Computed values

wurtzite GaN alloyed with Sc at 12.5% of the cation sites, stress-free, one quasi-random Ga42Sc6N48 cell | r2SCAN+rVV10 | calculated density: 5.743 g cm⁻³ | effective polar phonon frequency perpendicular to c: 550 cm-1 | effective frequency of polar phonons polarized along c: 512 cm-1
monoclinic P21/c Hf0.5Zr0.5O2 with 6.25% Sn substitution on the cation sublattice and 3.12% uncompensated vacancies on the O sublattice, stress-free, one quasi-random Hf15Zr15Sn2O62 cell | r2SCAN+rVV10 | calculated density: 7.930 g cm⁻³ | effective infrared-active mode frequency: 336 cm-1